Simulation summary

HSE06 run on luzonite Ga₀.₇₅Al₀.₂₅As, lanthanum dopant on a gallium site (La_Ga), alloy with an ordered atomic arrangement finished: nearest-neighbour distance dNN of La (neighbour: As), charge 0 = 2.82 Å, lanthanum displacement from the lattice site in the 0 charge state = 0.34 Å